We ran PBEsol with a finer k-mesh on r2SCAN+rVV10 geometries on a tetragonal P4mm BaTiO₃(001) ferroelectric capacitor with V(001) electrodes under short-circuit boundary conditions (16 cation planes thick, ending in TiO2 below and BaO above, bcc V strained to fit the film, abrupt single-domain model, polarized away from the top interface) (remark: the same calculation in HSE06 missed its lab check; the electrode is strained by up to 5.9%; carriers spilled into the film in r2SCAN+rVV10, so barriers and fields reflect a pinned band edge, not the interface) and found that its electron barrier height for polarization directed away from the interface is -0.39 eV, its φ_Bn at the interface where P points from the film into the electrode is 0.01 eV, its hole Schottky barrier height with polarization pointing away from the interface is 2.21 eV and its hole Schottky barrier height with polarization pointing toward the interface is 1.82 eV.
We ran r2SCAN molecular dynamics on the recoil ejection of GeH2 from the surface of slab of Si₀.₅Ge₀.₅(100)-(2×1) with each dimer atom capped by a single H and HF subsequently added at an areal density of 0.8 nm⁻² (kick along the outward normal to the group GeH2 as a whole, which has 1 Ge-Si and 1 Ge-Ge bonds to the surface and whose Ge lies 1.38 Å below the highest atom, 1.22 nm² cell at 0 K, one trajectory after a recoil of 5.391 eV) and found that its rise in potential energy 494.8 fs into the simulation is 4.57 eV.
We ran r²SCAN on tetragonal (P42/nmc) Hf0.5Zr0.5O2 with La on 6.25% of the cation sites, Ti on 3.12% of the cation sites and compensating vacancies on 1.56% of the O sites (stress-free, one quasi-random Zr15Hf14La2TiO63 cell) (remark: not checked against measurements) and found that its minimum pseudocubic lattice parameter is 5.117 Å, its intermediate pseudo-cubic cell parameter is 5.134 Å and its longest pseudocubic lattice parameter is 5.222 Å.
When polar orthorhombic HfO₂ with Ce substituting for 12.5% of the cations ((111) film, 0% biaxial strain, Hf₂₈Ce₄O₆₄ SQS cell, single domain, axis 1 = long axis, axis 3 ∥ P (fluorite reference)) is calculated with LDA (remark: not checked against measurements), the clamped-film piezoelectric coefficient d33,f along the film normal is -1.57 pm/V.
When RhZn in Pm-3m is calculated with r2SCAN+SOC + Boltzmann transport (remark: the same calculation in r2SCAN missed its lab check), the phonon-limited electrical resistivity at 295 K is 5.04 micro-ohm cm, the phonon-limited electrical resistivity at 373 K is 6.46 micro-ohm cm and the phonon-limited electrical resistivity at 673 K is 11.8 micro-ohm cm.
We ran transition-state theory on rev-vdW-DF2//r2SCAN+rVV10 on the etch step HF(g) → F (on 1 Al) + H (on 3 Al) (HF breaking its H-F bond) on Al (111) surface, no adsorbates (lateral cell area of 1.10 nm²) (remark: not checked against measurements) and found that its log10 of the reaction rate per free site (s⁻¹) from the gas at 1 Torr and 25 °C is 3.7, its log10 of the reaction rate per free site (s⁻¹) from the gas at 1 Torr and 250 °C is 3.5, its log10 of the reaction rate per free site (s⁻¹) from the gas at 1 Torr and 600 °C is 3.5, its log10 of the rate constant (s⁻¹) from the adsorbed state at 25 °C is 9.6 and its log10 of the rate constant (s⁻¹) from the adsorbed state at 250 °C is 10.3.
When a Ga atom (bonded to 5 O; to 6 O without the defect; 2.45 Å from the defect) at an O vacancy holding one H (charge -1; as H on metal; the missing O was bonded to 1 In and 2 Ga; nearest metals Ga at 1.9 Å, In at 2.0 Å, Ga at 2.4 Å, Ga at 3.4 Å and Ga at 3.6 Å) in a-InGaO (In:Ga = 1:5) is calculated with r²SCAN (remark: such values missed their lab check; a learned potential made the glass; metals trap two of the electrons, and in HSE06 such forms are almost never as stable as charge +1), the ⁷¹Ga C_Q is 24.2 MHz and the electric-field-gradient (EFG) asymmetry η is 0.37.
When the removal of one surface atom as AlO(g) on O adsorbed on clean RuAl(110), coverage 23.9 nm⁻² (lateral cell area of 1.00 nm²) is calculated with RPBE//r2SCAN+rVV10 (remark: not checked against measurements; a rebuilt layer, which a real surface needn't reach; an upper bound; r2SCAN+rVV10's magnetism here may be an artefact), the removal energy at the easiest site found, with any ligands taken from the surface is 6.03 eV.
When the reaction O-H* + Zr(NEtMe)4 → O-Zr(NEtMe)3* + HNEtMe (first ligand exchange) on hydroxylated monoclinic-phase ZrO₂ (001), bridging OH site density 7.5 per nm² (1.07 nm² slab cell) is calculated with r2SCAN+rVV10 (remark: this method missed its lab check on barriers), the max(E_j − E_i) over all states i and later states j of the reaction path, including the desorbed state is 1.02 eV.
When the gas-phase dissociative ionization e⁻ + (CH2SiCl2)2 → C2H3Cl4Si2 (SMILES Cl[Si]1(Cl)[CH][Si](Cl)(Cl)C1) + H⁺ + 2 e⁻ (parent molecule: 1,1,3,3-tetrachloro-1,3-disilacyclobutane) is calculated with ωB97M-V//ωB97X-D3(BJ) (remark: not checked against measurements), the thermochemical onset at 0 K is 17.69 eV.
When an O atom (bonded to 1 Ga and 3 Zn; 3.65 Å from the defect) at interstitial H (charge +1; as a hydroxyl; nearest metals Zn at 2.5 Å, Ga at 2.5 Å, In at 2.6 Å, Ga at 2.7 Å and In at 2.8 Å) in amorphous phase of In-Ga-Zn-O with 2:1:1 cation stoichiometry is calculated with LAK on r2SCAN geometries (remark: such values missed their lab check; a learned potential made the glass), the ¹⁷O NMR quadrupolar coupling parameter C_Q is 3.54 MHz.
When Ge on Se's site in As2Se3 in C2/m (on the 4i site with 3 As neighbours at a mean 2.64 Å) is calculated with r2SCAN+rVV10 with HSE06 band edges (remark: a further charge may be stable; a lower state may be missing; this method missed its lab check), the maximum stable charge state is 0.00 e and the lowest stable charge state q is -2 e.
When an adlayer of atomic O on Si-terminated IrSi(011) (axes b < a < c) (1.57 nm² cell) is calculated with rev-vdW-DF2 (remark: not checked against measurements; the surface itself rearranges; may be far too high, as forms that rebuild the surface were set aside), the mean reaction energy per adsorbate for forming the adlayer from O₂(g), at 14.0 nm⁻² is -2.37 eV and the mean reaction energy per adsorbate for forming the adlayer from O₂(g), at 14.6 nm⁻² is -2.26 eV.
We ran r2SCAN+rVV10 on the reaction Si-O + H2O → Si-OH + H-O of one molecule with one Si-O bond in a-SiO₂ (for one representative 1.63 Å Si–O bond, attacked Si coordinated by 4 O, leaving O by 2 Si, Si–O–Si angle 126°) (remark: this method missed its lab check on reaction energies; a learned potential made the glass) and found that its ΔG_rxn (25 °C, each gas at 1 bar) is 1.10 eV, its ΔG_rxn (400 °C, each gas at 1 bar) is 1.71 eV and its ΔG_rxn (900 °C, each gas at 1 bar) is 2.49 eV.
When a tungsten interstitial (Wᵢ) in 4H-SiC (4H polytype, charge +3, spin 1/2, about Cs symmetry, nucleus: W with 6 C at 1.98 to 2.48 Å and 5 Si at 2.25 to 2.50 Å, part of the defect and with the most spin) is calculated with r2SCAN on HSE06 geometries (remark: transition-metal guests' couplings missed their lab check; the orbital term is left out, and may be large; the isotropic part lacks core polarization; in a test radical the isotropic part was over 25% off the all-electron value), the axial part b of the tungsten-183 hyperfine interaction (A∥ = a_iso + 2b) is -13.8 MHz.
We ran LAK with a full core hole on r2SCAN geometries on an O atom (neighbours Ga at 1.82 Å (which has 4 O), In at 2.14 Å (5 O), In at 2.20 Å (6 O)) in amorphous InGaZnO₄ quenched at 270 K/ps (defect-free, melt-quenched sample 4, broadened by 1 eV, energy scale aligned to the experimental peak of ZnO) (remark: not checked against measurements; a learned potential made the glass) and found that its peak absorption cross section at the oxygen K edge (1st peak out of 4) is 0.83 Mb, its O K-edge absorption cross section at the 2nd of 4 peaks is 0.69 Mb, its peak absorption cross section σ_peak at the oxygen K edge (3rd peak out of 4) is 0.82 Mb and its photoabsorption cross-section σ at O K-edge peak 4 of 4 is 0.40 Mb.
We ran a collision-limit estimate on ωB97M(2)//PBE0-D3(BJ) on the gas-phase reaction GeMe3(OCH2CF3) → GeMe3 + OCH2CF3 (remark: not checked against measurements) and found that its upper limit of log10 k∞ (k∞ in s⁻¹) at 200 °C is -26.0, its upper limit of log10 k∞ (k∞ in s⁻¹) at 300 °C is -18.0 and its upper limit of log10 k∞ (k∞ in s⁻¹) at 400 °C is -12.3.
We ran LDA on polar orthorhombic ZrO₂ with Ce substituting for 6.25% of the cations (uniform switching with polar-spacer interchange, (111) film, ε_biax = -1%, one quasirandom Zr₃₀Ce₂O₆₄ cell) (remark: not checked against measurements) and found that its ferroelectric switching energy barrier is 24.4 meV per formula unit, its total energy change on polarization reversal with the dopant configuration frozen is 0.0 meV per formula unit and its P_s = ΔP/2 along the c axis is 54.5 μC/cm2.
When the reaction Mo((CH3)3CN)2(N(CH3)2)2(g) + 4 SiH3Cl(g) → MoSi2(s) + (CH3)3CNH2(g) + CH3C(CH2)CH3(g) + 2 CH3NCH2(g) + 2 SiCl2(g) + 5 H2(g) + NH3(g) is calculated with r2SCAN+rVV10//rev-vdW-DF2 (remark: this method missed its lab check, putting depositions too far uphill), the reaction energy (electronic) is 3.10 eV, the Δ_rG at 200 °C, p_i = 1 bar for every gas is -1.71 eV, the Δ_rG at 300 °C, p_i = 1 bar for every gas is -2.64 eV and the Δ_rG at 400 °C, p_i = 1 bar for every gas is -3.57 eV.
When the gas-phase ion-pair formation e⁻ + Si(O)Me2 → Si(O)Me⁻ + CH3⁺ + e⁻ is calculated with CCSD(T)//ωB97X-D3(BJ) (remark: not checked against measurements), the thermochemical onset at 0 K is 11.48 eV.
When the first transition state in the aqueous cleavage of the Ga-O bond of Ga(OH)2(H2O)-OSn(OH)3 (a cluster model of an oxide of In, Ga, Zn or Sn, such as IGZO or ITO) by HF (3 further explicit waters, etchant at 1 mol/L, a path on which the metal first binds the new group; at this point: Ga-F forms and H transfer) is calculated with ωB97M-V/SMD//B3LYP-D4, the WBI(Ga–O_leaving) is 0.52, the IAO net charge q(Ga) of the central atom is 1.38 e, the IAO charge on the leaving O is -0.83 e and the WBI of the forming Ga–F bond is 0.15.
We ran LAK on r2SCAN geometries on a Ga atom (bonded to 4 O; 3.97 Å from the defect) at interstitial H (charge -1; as H on metal; nearest metals Zn at 1.7 Å, In at 1.9 Å, Zn at 2.8 Å, Zn at 2.9 Å and Zn at 3.2 Å) in amorphous phase of In-Ga-Zn-O with 1:3:6 cation stoichiometry (remark: such values missed their lab check; a learned potential made the glass; usually not the lowest form at this charge) and found that its ⁷¹Ga C_Q is -8.5 MHz.
When the reaction Cl* + H* → HCl (ligand's removal by adsorbed hydrogen; following HCl → Cl* + H*) on uncovered Ru(0001) surface (1.01 nm² slab cell) is calculated with r2SCAN+rVV10, the Bader charge of the reacting Cl atom at the transition state is -0.32 e and the Bader charge of the reacting H atom at the transition state is 0.30 e.
We ran ωB97X-D3(BJ) on gaseous GaH(OEt) (name: ethoxohydridogallium) and found that its Hirshfeld charge of the gallium atom is 0.36 e, its Hirshfeld charge q of the H atom bonded only to the central Ga is -0.10 e, its Hirshfeld partial charge of the ethoxo group is -0.26 e, its Hirshfeld spin on Ga is 0.71, its Hirshfeld spin population ρ_spin of the single-atom H substituent on the central Ga is 0.16 and its Hirshfeld spin population on the ethoxy ligand is 0.13.
We ran HSE06 on r2SCAN+rVV10 geometries on polar orthorhombic (Pca21) ZrO2 with Sc on 12.5% of the cation sites and Nb on 12.5% of the cation sites (stress-free, one quasi-random Zr24Sc4Nb4O64 cell, uniform polarization reversal with the polar and spacer layers swapping roles) (remark: another path to the same state is lower) and found that its calculated energy band gap (at the transition state) is 5.02 eV.
We ran transition-state theory on r2SCAN+rVV10 (no better than guessing on published processes) on the initial uptake of tricarbonyl(2,3-dimethylbutadiene)ruthenium with no inhibitor on pristine Pt(111) against a methylated amorphous SiO₂ model of SiOCH bearing 2.8 Si-CH₃ and 1.4 OH groups per nm² (P_prec = 10 Pa) (remark: this method missed its lab check on sticking probabilities; first steps on ideal surfaces, not a film's selectivity; one patch of a glass that a learned potential made; the limits are for a further step that takes 1 s or no time; the slab may have a lower form; this approach missed its lab check on selectivity; uptake on Pt(111) may be too high; uptake on SiOCH may be too low) and found that its lower bound on the uptake rate on Pt(111) relative to that on SiOCH at 250 °C, as log10 is 12.0, its lower bound on the uptake rate on Pt(111) relative to that on SiOCH at 350 °C, as log10 is 11.1, its upper limit of log10 of the uptake rate on Pt(111) over that on SiOCH at 250 °C is 13.6 and its upper limit of log10 of the uptake rate on Pt(111) over that on SiOCH at 350 °C is 13.7.
We ran LAK with a full core hole on r2SCAN geometries on an O atom (of a hydroxyl; neighbours Zn at 2.00 Å (which has 4 O), In at 2.13 Å (6 O), In at 2.22 Å (6 O); H at 1.026 Å; 1.03 Å from the defect) at interstitial H (charge +1; as a hydroxyl; nearest metals Zn at 2.2 Å, Zn at 2.6 Å, In at 2.6 Å, In at 2.7 Å and In at 2.8 Å) in amorphous phase of In-Ga-Zn-O with 4:2:3 cation stoichiometry (broadened by 1 eV, energy scale aligned to the experimental peak of ZnO) (remark: such values missed their lab check; a learned potential made the glass) and found that its rising-edge energy at 0.25 Mb in the O K-edge absorption spectrum is 533.71 eV, its O K-edge XAS centroid (528–548 eV) is 539.74 eV and its O K-edge NEXAFS peak energy (sole peak) is 539.0 eV.
We ran r2SCAN+rVV10 on the H₂ adsorption complex on an isolated two-dimensional WSe₂ single layer (non-dissociative adsorption, θ = 0.66 nm⁻²) and found that its adsorbate net charge from Bader analysis is -0.01 e and its adsorption-induced vacuum level shift is -0.01 eV.
We ran rev-vdW-DF2 on r2SCAN+rVV10 geometries on the reaction B-N + H2 → B-H + H-N of one molecule with one B-N bond in Si₂₈B₂₄N₅₄C₈H₁₀ model of amorphous SiBCN with 8 at.% hydrogen (for one 1.55 Å B–N bond chosen for a low-energy transition state, attacked B bonded to 3 N, leaving N bonded to 2 B and 1 Si at 105° and 118° to that bond) (remark: not checked against measurements; the glass is a bond-switching model; this glass's gap and easiest reactions may be those of defects) and found that its ΔE(free molecule + empty glass → pre-reaction complex) is -0.19 eV.
We ran r²SCAN on an O atom (bonded to 2 Ga and 1 Zn at 1.82 to 1.93 Å) in a-GaZnO (Ga:Zn = 1:1) (quenched sample no. 1, free of defects) (remark: such values missed their lab check; a learned potential made the glass) and found that its ¹⁷O NMR quadrupolar coupling parameter C_Q is 5.44 MHz and its electric-field-gradient (EFG) asymmetry η is 0.55.
We ran r2SCAN+rVV10 on rescaled r2SCAN geometries on P bound to a monovacancy in Cu in Fm-3m (vacancies in thermal equilibrium, P2 partial pressure of 1 bar, neglecting compound formation) (remark: not checked against measurements; beyond the dilute limit, so only a formal value) and found that its log10 of the phosphorus solubility (atoms per host atom) at 100 °C is 10.4, its log10 of the phosphorus solubility (atoms per host atom) at 400 °C is 4.0 and its log10 of the phosphorus solubility (atoms per host atom) at 800 °C is 1.1.
When an aluminum interstitial (Alᵢ) in HfAl in Cmcm is calculated with PBEsol + transition-state theory with r2SCAN vibrations (remark: the same calculation in r2SCAN missed its lab check on diffusion in compounds), the log10(D_defect,b / cm² s⁻¹) at 300 °C is -13.9.